Computed values

GaCl2F (space group Immm) was studied in TASK, where its calculated excess of the least direct gap over the band gap in TASK equals 0.01 eV. GaAl3N4 (space group Pmn21) was studied in TASK, where its calculated excess of the least direct gap over the band gap in TASK equals 0.00 eV. SrNd<sub>2</sub>Ga<sub>2</sub>O<sub>7</sub> (space group Cc, No. 9) was studied in TASK (remark: 4f levels left out), where its calculated excess of the least direct gap over the band gap in TASK equals 0.00 eV. pyrochlore lanthanum dititanate was studied in TASK, where its calculated excess of the least direct gap over the band gap in TASK equals 0.00 eV. Within TASK, NaBaAlWO<sub>6</sub> (space group F-43m, No. 216) is found to have a calculated excess of the least direct gap over the band gap in TASK of 0.03 eV. Within TASK, Th<sub>2</sub>HfTaON<sub>5</sub> (space group Pc, No. 7) is found to have a calculated excess of the least direct gap over the band gap in TASK of 0.07 eV. Be2GeSiN4 (space group I-4) was studied in TASK, where its calculated excess of the least direct gap over the band gap in TASK equals 0.13 eV. Within TASK, CaTiTeO<sub>6</sub> (space group Pna2<sub>1</sub>, No. 33) is found to have a calculated excess of the least direct gap over the band gap in TASK of 0.13 eV. Within TASK, LiHf2ZrRu2Ir3Al2Si (space group Imm2) is found to have a calculated excess of the least direct gap over the band gap in TASK of 0.07 eV. BeAl<sub>2</sub>SiO<sub>6</sub> (space group Cmce, No. 64) was studied in TASK, where its calculated excess of the least direct gap over the band gap in TASK equals 0.13 eV. Within TASK, silver tetrachlorogallate (AgGaCl<sub>4</sub>) (space group P-42c, No. 112) is found to have a calculated excess of the least direct gap over the band gap in TASK of 0.00 eV. MgThO<sub>3</sub> (space group Pnma, No. 62) was studied in TASK, where its calculated excess of the least direct gap over the band gap in TASK equals 0.04 eV.